## PbGe4 (R3m)
r²SCAN results
ΔEf: 0.15 eV atom⁻¹

## W₂TiCr₃ (Amm2)
MACE-MPA-0 (machine-learned potential) results
volume: 13.9 Å³ per atom

## Ba₂SrNa (P4mm), in the Ba₂SrCa lattice
OFR2 results
density of electronic states g(E) within roughly 0.2 eV on either side of the Fermi level: 1.237 states/eV per atom
⟨vF⟩: 2.718 10⁵ m/s

## V2MoO8 (Cmm2), -2% uniaxial strain along [001]
HSE06 results
remark: doubtful: it relaxed to a cell whose proportions differ from the given one's by over 8%
calculated energy band gap: 2.64 eV

## NaLi₂Au₃C₆ (R32)
r²SCAN results
electron band mass: 0.27 m_e

## dicalcium silicide (Fm3̄m)
M05 results
calculated Eg^dir: 1.742 eV
expt.: Ca2Si (Pnma): band gap 0.9 eV (298 K)

## LiMgZrAu (F4̄3m)
AM05+SOC results
remark: doubtful: the gap is so narrow that the bands may be inverted
reciprocal of the direction-averaged inverse hole effective mass: 0.412 m_e

## Hf₂TiSe₃S₃ (P1)
r²SCAN+D3(BJ) results
remark: doubtful
electron band mass: 0.62 m_e